* triclinic HfSe(P$_2$Se$_6$) (No. 1): r2SCAN+rVV10 theoretical density 4.78 g/cm3, formation energy ΔE$_{cp}$ relative to the most competing phases -6 meV/atom, E$_{coh}$ per atom 3.79 eV atom⁻¹
* Tm5Os2Te2 (Cmce): r2SCAN+rVV10 theoretical density 10.99 g/cm3, density of states at the Fermi level 0.33 per eV per atom
* trigonal NiCoSnS$_4$ (No. 156): r2SCAN+rVV10 enthalpy of formation -0.43 eV atom⁻¹
* Zr4TaN4 (I4/m): DFT (r2SCAN) theoretical density 8.58 g/cm3, formation energy ΔE$_{cp}$ relative to the most competing phases 73 meV/atom, E$_{coh}$ per atom 7.21 eV atom⁻¹, density of states at the Fermi level 0.28 per eV per atom
* tetragonal Mg$_{17}$Ni$_8$Al$_8$SiO$_{17}$ (No. 123): DFT (r2SCAN) K$_0$ 167 GPa
* triclinic In$_2$Ge (No. 2): DFT (r2SCAN) volume 25.8 Å³/atom
* trigonal tricobalt tetraselenide (No. 162), double counting: fixed, bands: r2scan, kelvin: 600: r2SCAN+DMFT at 600 K with a fixed double counting, paramagnetic DMFT-calculated electronic gap of the paramagnet 0.0 eV
* monoclinic NiAl$_2$O$_5$ (No. 12): r2SCAN+U theoretical density 4.07 g/cm3, formation energy ΔE$_{cp}$ relative to the most competing phases 103 meV/atom
* tetragonal stannic sulfide (No. 137): r2SCAN+rVV10 K$_0$ 30 GPa; vs measured: SnS2 (berndtite, P-3m1): bulk modulus 29 GPa (single crystal, isothermal, linear P-V fit to 5 GPa, static compression)
* trigonal Te$_2$SeO$_9$ (No. 165): hybrid DFT (HSE06) calculated E$_g$^dir 2.79 eV
* orthorhombic lutetium nickelate (No. 36): DFT (r2SCAN) shear modulus 72 GPa, Young's modulus E 189 GPa
* orthorhombic BaCo$_2$GeO$_6$ (No. 57): r2SCAN+U theoretical density 5.42 g/cm3, formation energy ΔE$_{cp}$ relative to the most competing phases 13 meV/atom
* rhombohedral Nb$_3$V$_2$Mn$_7$ (No. 160), double counting: fixed, bands: r2scan, kelvin: 600: r2SCAN+DMFT at 600 K with a fixed double counting, paramagnetic DMFT-calculated electronic gap of the paramagnet 0.0 eV, maximum instantaneous local moment along a single axis (DMFT) 2.13 μB
* orthorhombic KBa$_2$Mn$_2$As$_3$ (No. 63): DFT (r2SCAN) largest atomic magnetic moment 4.12 μB, net magnetization 0.00 T, energy change from FM to the most stable non-FM ordering -167 meV per magnetic atom
* orthorhombic Zr$_2$GeO$_6$ (No. 60): DFT (r2SCAN) theoretical density 6.05 g/cm3, formation energy ΔE$_{cp}$ relative to the most competing phases 49 meV/atom, E$_{coh}$ per atom 6.65 eV atom⁻¹
* rhombohedral CaFeIn$_3$O$_4$ (No. 166): DFT (r2SCAN) (remark: the magnetic order is undecided) magnetic moment per atom 0.00 Bohr magnetons per atom
* orthorhombic Fe$_4$VSe$_5$ (No. 20): r2SCAN+rVV10 largest atomic magnetic moment 3.29 μB, net magnetization 0.00 T, energy change from FM to the most stable non-FM ordering -146 meV per magnetic atom
* GeS2 (F222): hybrid DFT (HSE06) calculated E$_g$^dir 3.75 eV, theoretical density 1.40 g/cm3, formation energy ΔE$_{cp}$ relative to the most competing phases 31 meV/atom; vs measured: GeS2 (orthorhombic, Fdd2): density 3.01 g/cm³
* orthorhombic MnFe$_6$In$_4$AlO$_{18}$ (No. 58): r2SCAN+U+rVV10 energy gain of noncollinear order over the lowest collinear state 11.8 meV per magnetic atom, noncollinear stabilization energy with the crystal structure held fixed 14.0 meV per magnetic atom, energy gain of noncoplanar order over the lowest coplanar or collinear state 0.0 meV per magnetic atom, energy gain of the lowest magnetic state found (collinear or noncollinear) over the trial's own order 11.8 meV per magnetic atom, angle between the nearest non-collinear spins 127 deg, net magnetic moment per magnetic atom with unconstrained spin directions 0.43 μB
* rhombohedral Ni$_2$GeTe$_5$ (No. 166): r2SCAN+rVV10 theoretical density 7.21 g/cm3, formation energy ΔE$_{cp}$ relative to the most competing phases 8 meV/atom, E$_{coh}$ per atom 3.49 eV atom⁻¹, density of states at the Fermi level 0.46 per eV per atom
* triclinic Al(AsF$_6$)F$_2$ (No. 2): diffusion Monte Carlo on cohesion (with LDA's fixed nodes, against r2SCAN) DMC correction to the cohesive energy 0.02 eV atom⁻¹
* cryolite-type Na3CuF6 (P21/c): DFT (r2SCAN) (remark: the magnetic order is undecided) largest atomic magnetic moment 1.22 μB, net magnetization 0.20 T, energy change from FM to the most stable non-FM ordering 0.0 meV per magnetic atom
* orthorhombic Ti$_3$SiC (No. 63): DFT (r2SCAN) magnetic moment per atom 0.00 Bohr magnetons per atom
* Mn5Pd2Au (P4/mmm): DFT (r2SCAN) magnetic moment per atom 0.00 Bohr magnetons per atom
* monoclinic La$_3$ScGe$_3$ (No. 9): DFT (r2SCAN) (remark: the magnetic order is undecided) largest atomic magnetic moment 0.18 μB, net magnetization 0.03 T, unsigned degree of spin polarisation at E$_F$ 27 %
* Co2Ni3In (P-3m1): DFT (r2SCAN) theoretical density 9.11 g/cm3, formation energy ΔE$_{cp}$ relative to the most competing phases 61 meV/atom, E$_{coh}$ per atom 4.33 eV atom⁻¹, density of states at the Fermi level 0.72 per eV per atom
* triclinic Na$_4$MoSe$_5$ (No. 1): DFT (r2SCAN) magnetic moment per atom 0.00 Bohr magnetons per atom
* monoclinic Al$_2$Ge$_2$O$_7$ (No. 10): DFT (r2SCAN) enthalpy of formation -2.49 eV atom⁻¹
* 4H-SrMnO3 (P63/mmc): r2SCANh enthalpy of formation -2.57 eV atom⁻¹
* tetragonal Ba$_2$Sr$_2$Mn$_2$TaSbO$_{11}$F (No. 80): DFT (r2SCAN) largest altermagnetic splitting between spin-up and spin-down bands 0.58 eV, mean altermagnetic spin-splitting energy ⟨ΔE⟩ 0.114 eV, altermagnetic (AM) stabilisation energy ΔE = min(E$_{non}$-AM) − min(E$_{AM}$) 3.9 meV per magnetic atom
* orthorhombic Y$_2$FeS$_4$ (No. 55): r2SCAN+rVV10 largest atomic magnetic moment 3.38 μB, net magnetization 0.00 T, energy change from FM to the most stable non-FM ordering -15 meV per magnetic atom
* orthorhombic SrMnGeO$_5$ (No. 55): r2SCAN+U largest atomic magnetic moment 2.60 μB, net magnetization 0.00 T, energy change from FM to the most stable non-FM ordering -17 meV per magnetic atom